DFT results

Task: estimate the r2SCAN+D4 result for NbTe4I [C2/m].
Answer: density 5.30 g/cm³ and energy above competing phases 35 meV/atom

Task: estimate the r2SCAN+rVV10 result for BaMg4Si2 [Cmmm].
Answer: formation energy -0.3 eV/atom

Task: estimate the r2SCAN+rVV10 with independent particles and G0W0's gap, where absorption reaches 1 per μm result for monoclinic GeP (remark: by direct transitions alone, 0.48 eV above the indirect gap).
Answer: photon energy at which absorption reaches 1 per μm 1.70 eV

Task: estimate the r²SCAN result for SrLuRuH5 [Imm2].
Answer: formation energy -0.6 eV/atom